crystal	case	theory	remark	shortest adsorbate-to-substrate Mo–Al bond distance [angstrom]	shortest adsorbate-to-substrate Cl–Al bond distance [angstrom]	longest molybdenum-chlorine bond length in the adsorbate [angstrom]
MoCl4 on Al/Mo(110) at an Al precoverage of 14.3 atoms/nm²	slab cell with a surface area of 1.12 nm²	rev-vdW-DF2	it may split as it lands	2.62	2.32	2.48